Calculated properties

At the r²SCAN level, VFe<sub>2</sub>B<sub>2</sub> (Amm2) (remark: the magnetic order is undecided) shows a largest atom-resolved magnetic moment of 2.38 μ_B, a μ_0M_s of 0.00 T, an abs(P(E<sub>F</sub>)) of 0.0 % and an E(lowest non-FM order) − E(FM) of -1 meV per magnetic atom. According to r²SCAN, CoOsSbO<sub>6</sub> (P4<sub>2</sub>nm) has a largest atom-resolved magnetic moment of 2.58 μ_B and a μ_0M_s of 0.11 T. According to BEEF-vdW, Na<sub>5</sub>NiS<sub>4</sub> (I-42m) has a largest atom-resolved magnetic moment of 1.49 μ_B, a μ_0M_s of 0.00 T and an E(lowest non-FM order) − E(FM) of -24 meV per magnetic atom. At the r²SCAN+U+rVV10 level, MnBr<sub>2</sub> (R-3m) shows a largest atom-resolved magnetic moment of 4.57 μ_B, a μ_0M_s of 0.00 T and an E(lowest non-FM order) − E(FM) of -1 meV per magnetic atom. In the lab, MnBr2 (CdI2 type, P-3m1) shows an ordered moment of 5 μB (for Mn).